Simulation summary

Crystal, Space group, Theory, Remark, Enthalpy of formation [eV atom⁻¹]
TaWZr2C4, Pmm2, r2SCAN-L, -, -0.18
HfZrGa2, Amm2, r²SCAN, -, -0.67
Sc2RhNi, P4/mmm, optB86b-vdW, -, -0.77
GaNbO4 (gallium niobate), C2/m, r2SCAN+rVV10, -, -2.61
Pb2BiInS5, Cmc21, vdW-DF-cx, doubtful: it includes the strain energy of another functional's geometry, -0.60
V5Mo, C2/m, PET-OMat-S (machine-learned potential), -, -0.05
LiCu2PSe4, I-42m, GGA-PBEsol, -, -0.35
MgZr3N, Pmmm, GAM, -, -0.45
Ba2Pb2SbSe2Br, I4/mmm, HSE, -, -1.21
LiLaRhSb, F-43m, GGA-PBEsol, -, -0.80
SnZn3Te4, P-43m, GGA-PBEsol, -, -0.20
TaGeSi, Fdd2, r²SCAN, -, -0.26